Calculated properties

According to HSE06 on r²SCAN geometries, an In atom (neighbours O at 2.13, 2.18, 2.18, 2.23, 2.25 and 2.31 Å; nearest metal Zn at 3.17 Å; 3.55 Å from the defect) at interstitial H (charge 0; as H on metal; nearest metals Zn at 1.8 Å, In at 2.4 Å, Zn at 2.6 Å, In at 2.7 Å and Zn at 2.8 Å) in low-density a-InGaZnO4 model with ρ = 5.24 g·cm⁻³ (remark: a learned potential made the glass; the structure isn't a minimum in HSE06; this method's Ga and In couplings were 30 to 70% too small in two measured radicals; the isotropic part lacks core polarization; this form is never the stable one in HSE06) has a ¹¹⁵In isotropic hyperfine coupling constant of -35.0 MHz, a ¹¹⁵In A-tensor principal value (smallest by absolute value) of -34.3 MHz, a principal hyperfine parameter Aii of ¹¹⁵In (second largest in magnitude) of -35.0 MHz and a largest-magnitude principal value of the ¹¹⁵In hyperfine tensor of -35.7 MHz.